Calculated properties

Compound	Symmetry	System	lab value	Method	Electron work function [eV]
NbTiO4(100) slab	No. 65	10.0 Å thin film	-	optB88-vdW	5.14
zirconium(001) slab	No. 225	11.3 Å thin film	Zr (phase not stated): work function 4.12 eV (Richardson plot, bulk metal, thermionic emission)	r2SCAN	3.80